Crystal; Space group; System; Functional; Remark; Work function [eV]
YAuAgIn; F-43m; (110) surface, 9.7 Å film; DFT (PBEsol); -; 3.94
ZrCuGa; F4̄3m, no. 216; (1 1 0) face, 8.4 Å thick film; r²SCAN+rVV10; -; 4.02
CaSc₂Zn₉; C2/m, no. 12; (1 0 0) face, 8.5 Å thick film; SG4; -; 3.80
RuIr₈; I4/mmm, no. 139; (1 1 0) face, 5.7 Å thick film; HISS; -; 5.41
Pd₂Au₄In₃; -; slab model of the (001) surface, ≈8-Å-thick layer with the outermost In substituted by Ga, indices in the ordered crystal's lattice basis; BEEF-vdW; -; 4.88
CrPd₃Au; C2/c, no. 15; (0 0 1) face, 6.8 Å thick film; DFT (PBEsol); not the ground state; 5.12
Fe₇Co; I4/mmm, no. 139; (1 0 0) face, 9.9 Å thick film; DFT (PBEsol); -; 4.98
ZnPSeS₂; -; neutral Se-on-P antisite (SeP) in a sheet, 30 atoms per supercell; HSE06 hybrid DFT; doubtful: the cell, or its vacuum, may be too small for this result; 5.38
RuI₃; -; atomically thin sheet; DFT (PBEsol); -; 5.17
Zr2SeTe3; P-3m1; sheet, 3 layers; rVV10; -; 5.10
CaPb; P4/mmm, no. 123; (1 1 0) face, 5.0 Å thick film; r2SCAN meta-GGA; -; 2.62
La₃Pd₂Au₃; Cmcm, no. 63; (1 1 0) face, 7.7 Å thick film; DFT-LDA; -; 3.41
HfPtAl; P6̄2m, no. 189; (101̄0) face, 18.4 Å thick film; r2SCAN meta-GGA; -; 4.06
AlGeTe₃; -; substitutional Ga on the Ge site (GaGe) in a sheet, substitution level 1/4; DFT (PBEsol); -; 5.09
Mn₂FeAs; F4̄3m, no. 216; (1 1 0) face, 6.0 Å thick film; DFT (PBEsol); doubtful; 4.49
SrRhZn; Pnma, no. 62; (0 1 0) face, 9.0 Å thick film; DFT (PBEsol); -; 3.17
PdTeI; P4₂/mmc, no. 131; (0 0 1) face, 5.6 Å thick film; rMS-RPBEl; -; 4.76
SrPtAs; P6̄m2, no. 187; (112̄0) face, 4.3 Å thick film; r²SCAN+SOC; -; 3.54
ZrZn3; P63/mmc; (0001) surface, 6.5 Å film; r²SCAN+SOC; -; 4.10
CaTi₂Ir₂; I4/mmm, no. 139; (1 0 0) face, 6.3 Å thick film; TASK; -; 3.11
TaRh₂; Cmcm, no. 63; (0 1 0) face, 11.9 Å thick film; r²SCAN+D3(BJ)-ATM+SOC; -; 4.71
Ta4MoCr; P4/mmm; (110) surface, 8.9 Å film; HSE06 hybrid DFT; -; 4.79
Mg₂Ir₃Zn₃; Amm2, no. 38; (0 1 0) face, 17.8 Å thick film; r2SCAN meta-GGA; -; 4.57
RuRh₄; I4/m, no. 87; (0 0 1) face, 5.7 Å thick film; DFT (PBEsol); -; 5.00
Ti₂MoGa₂; P4/mbm, no. 127; (1 0 0) face, 13.5 Å thick film; vdW-DF-cx; -; 4.02
HfZrBi; I4mm, no. 107; (1 1 0) face, 5.3 Å thick film; r2SCAN meta-GGA; -; 3.91
Fe₄Ir; I4/m, no. 87; (1 1 0) face, 13.7 Å thick film; DFT (PBEsol); -; 4.08
IrRh₈; I4/mmm, no. 139; (0 0 1) face, 3.8 Å thick film; mTASK; -; 4.73
Ta3Nb5; P4/mmm; (110) surface, 4.6 Å film; r2SCAN meta-GGA; -; 4.47
VWMoRu; F-43m; (110) surface, 10.8 Å film; r²SCAN+SOC; -; 4.81
VMoSi; P-62m; (10-10) surface, 17.2 Å film; DFT-LDA; -; 4.95
TiV2Cr; P4/mmm; (110) surface, 8.3 Å film; r²SCAN+rVV10; -; 4.70